{"compound": "an O vacancy with added N near the interface of SiO2 on Si3N4", "system": "0.2 Å into the amorphous Si3N4 from interface 1", "method": "TASK", "remark": "one site in one model; shallow levels aren't counted", "stable charge state at the a-Si3N4 VBM [e]": 0.00, "q(EF = E_CBM), a-Si3N4 [e]": -1}